DFT results

We ran HSE06 hybrid DFT on a neutral vacancy on the scandium sublattice (VSc) (6-fold site) in Sc<sub>5</sub>CuS<sub>8</sub> (F-43m) (28 atoms per supercell) and found that its calculated widest gap near the Fermi level is 1.194 eV, its calculated gap between filled and empty levels is 0.324 eV, its net spin moment of the cell is 3 μB and its largest spin moment on one atom is 0.421 μB.
We ran DFT (PBEsol) on MgHg3SeTe3 (R3m) and found that its energy of formation is -0.32 eV/atom.
We ran r2SCAN meta-GGA on AuSn<sub>2</sub> (C2/c) and found that its energy of formation is -0.02 eV/atom. When AuSn2 (ε, orthorhombic, Pbca) is measured, the formation enthalpy is -42.5 kJ/mol.
When Mg<sub>4</sub>Rh<sub>2</sub>PtAu (R-3m) is calculated with BEEF-vdW (remark: doubtful: it includes the strain energy of another functional's geometry), the energy of formation is -0.63 eV/atom.